Simulation summary

When H interstitial defect in amorphous InGaZnO4, cooling rate = 270 K/ps (Δμ = 0 relative to ½H2, EF = CBM, sample 6 with 168 atoms) is calculated with DD-PBE0 (remark: a learned potential made the glass; not checked against measurements), the formation energy of the most favorable site in the +1 charge state is -0.82 eV and the formation energy E_f at the most favorable site for charge -1, with the -1 state restricted to the hydride is 0.29 eV.